Simulation summary

Within DFT (r2SCAN), Ti8Co2Bi (space group C2/m) is found to have a nearest neighbours (Ti–Co) of 2.37 Å and a nearest neighbours (Ti–Bi) of 2.90 Å. K₃SbSe₄ (space group No. 161) was studied in r2SCAN+rVV10, where its nearest neighbours (Sb–Se) equals 2.49 Å and its nearest neighbours (K–Se) equals 3.24 Å.